Calculated properties

compound; space group; case; theory; result
MoZrTi2O8; #89; under 3 GPa pressure; r2SCAN; dilatation ΔV/V -1.242 %
Cr3Mo3Si2; #148; under 2.5 GPa pressure; SevenNet-0 (machine-learned potential); V/N 13.2 Å³/atom
ordered Ga0.5Al0.5Se; #187; -; PET-OMAD-S+D3(BJ) (machine-learned potential); K_0 39 GPa
Na2IrBr6; #225; -; r2SCAN; density of electronic states g(E) within roughly 0.2 eV on either side of the Fermi level 0.794 states/eV per atom